DFT results

CdSiAsP (I212121) / r²SCAN / electronic contribution to the dielectric constant from r2SCAN 10.37
Sb2POF13 (P21/c) / r²SCAN / electronic contribution to the dielectric constant from r2SCAN 1.97
Ba7W4O19 (C2/m) / r²SCAN / electronic contribution to the dielectric constant from r2SCAN 4.33
Ag2MgSnSe4 (I-42m) / r²SCAN / electronic contribution to the dielectric constant from r2SCAN 7.58
K2Ag2SnSe4 (P2/c) / r²SCAN / electronic contribution to the dielectric constant from r2SCAN 5.69
InGeSe (R-3m) / r²SCAN / electronic contribution to the dielectric constant from r2SCAN 9.54
CaMg2As2 (P-3m1) / r²SCAN / electronic contribution to the dielectric constant from r2SCAN 7.67
aluminium selenide (Al2Se3) (Cc) / r²SCAN / electronic contribution to the dielectric constant from r2SCAN 5.34